DFT results

[the study of doping limits (r²SCAN, against HSE06's band edges)] ordered Cd₀.₅Zn₀.₅O (Pna2₁, orthorhombic): p-type doping limit above the valence-band top = 0.20 eV, n-type doping limit below the conduction-band bottom = -2.03 eV